Simulation summary

When Ca2PdZrO6 (R3) is calculated with DFT-r2SCAN, the ΔHf is -2.6 eV/atom.

When Zr9C (P-3m1) is calculated with DFT-r2SCAN, the ΔHf is -0.2 eV/atom.